First-principles data

Cs2CdS2 (Ibam), Ga substituting for Cd, 1 in 6 by r²SCAN+D4 -> net spin moment of the cell 1 μB, largest spin moment on one atom 0.235 μB
LuSBr (Pmmn), P dopant on a S site, 1 in 8 by rVV10 -> net spin moment of the cell 1 μB, largest spin moment on one atom 0.500 μB
Ni6CuGe (P-6m2), neutral missing Ni atom (site 2 of 2), 24-atom cell by N12 (remark: doubtful) -> net spin moment of the cell 2.586 μB
SrTi2O5 (C2), neutral missing Ti atom (site 3 of 3), 48-atom cell by r²SCAN (remark: doubtful: the cell isn't fully relaxed) -> net spin moment of the cell 4 μB, largest spin moment on one atom 0.809 μB
weberite Na2NiFeF7, neutral missing Fe atom, 44-atom cell by HSEsol (remark: not the ground state) -> net spin moment of the cell 20 μB, largest spin moment on one atom 4.255 μB
lithium niobite (P63/mmc), Ru dopant on a Li site, 1 in 8 by PBEsol+SOC -> net spin moment of the cell 0.999 μB, largest spin moment on one atom 0.720 μB, largest orbital moment on one atom, in size 0.042 μB
Fe2PtNiN (P4/mmm), Cd dopant on a Ni site, 1 in 6 by HSE -> net spin moment of the cell 39.63 μB, largest spin moment on one atom 3.257 μB
CuHg2GaTe4 (I-42m), Ni substituting for Cu, 1 in 4 by MS0 -> net spin moment of the cell 1.076 μB, largest spin moment on one atom 0.858 μB
chromium diarsenide (Pnn2), neutral H interstitial defect, 36-atom cell by GGA-PBEsol (remark: doubtful) -> net spin moment of the cell 0.484 μB, largest spin moment on one atom 2.115 μB
aluminum nitride (R3m), neutral missing Al atom (site 1 of 5), 70-atom cell by r²SCAN+D4 -> net spin moment of the cell 3 μB, largest spin moment on one atom 0.532 μB
bis(hydrazine)manganese(II) chloride (C2/m), neutral missing Cl atom, 45-atom cell by DFT-LDA -> net spin moment of the cell 14 μB, largest spin moment on one atom 4.274 μB
wolframite indium niobate, Ru dopant on an In site, 1 in 4 by AK13 -> net spin moment of the cell 1 μB, largest spin moment on one atom 0.878 μB
BaSr2Mn2Si4O14 (C2), neutral missing Si atom (site 2 of 2), 46-atom cell by r²SCAN (remark: doubtful) -> net spin moment of the cell 12 μB, largest spin moment on one atom 3.390 μB
inverse spinel nickel aluminate (Imma), neutral missing O atom (next to 2 Al and 2 Ni), 28-atom cell by GGA-PBEsol (remark: doubtful: the cell isn't fully relaxed) -> net spin moment of the cell 6.712 μB, largest spin moment on one atom 1.505 μB
ordered In0.25Al0.75N (P21), C dopant on a N site (site 1 of 4), 1 in 16 by r²SCAN+D3(BJ) -> net spin moment of the cell 1 μB, largest spin moment on one atom 0.448 μB
ordered In0.25Al0.75P (R3m), neutral missing P atom (site 3 of 4), 32-atom cell by r²SCAN (remark: doubtful: the moment doesn't fit the electron count, so bands are partly filled on this k-mesh) -> net spin moment of the cell 0.778 μB, largest spin moment on one atom 0.073 μB
Ga4Al2BP7 (R3m), neutral Ga vacancy (site 3 of 4), 56-atom cell by SOGGA (remark: doubtful) -> net spin moment of the cell 1.083 μB
tetragonal zircon bismuth vanadate (I41/amd), Ag dopant on a vanadium site, 1 in 6 by r²SCAN (remark: doubtful: the moment doesn't fit the electron count, so bands are partly filled on this k-mesh) -> net spin moment of the cell 1.114 μB, largest spin moment on one atom 0.324 μB
CsAcSSe (R3m), neutral Cu interstitial defect, 28-atom cell by GGA-PBEsol (remark: doubtful) -> net spin moment of the cell 0.215 μB, largest spin moment on one atom 0.008 μB
Al7PAs6 (R3m), neutral Al antisite on the As site (site 5 of 6), 42-atom cell by r²SCAN (remark: doubtful: the moment doesn't fit the electron count, so bands are partly filled on this k-mesh) -> net spin moment of the cell 1.75 μB, largest spin moment on one atom 0.157 μB
SnS2 (I41/amd), Re substituting for Sn, 1 in 8 by GGA-PBEsol (remark: doubtful: the moment doesn't fit the electron count, so bands are partly filled on this k-mesh) -> net spin moment of the cell 2.333 μB, largest spin moment on one atom 1.193 μB
trirutile Ta2VO6, W dopant on a Ta site, 1 in 8 by GGA-PBEsol (remark: not the ground state; doubtful: the moment doesn't fit the electron count, so bands are partly filled on this k-mesh) -> net spin moment of the cell 10.1 μB, largest spin moment on one atom 1.850 μB
BaH5O3Br (P4/nmm), Te substituting for Br, 1 in 4 by rVV10 -> net spin moment of the cell 1 μB, largest spin moment on one atom 0.683 μB
CaMn2SnO6 (R3), Cd dopant on a Mn site (site 2 of 2), 1 in 8 by BEEF-vdW -> net spin moment of the cell 27 μB, largest spin moment on one atom 4.386 μB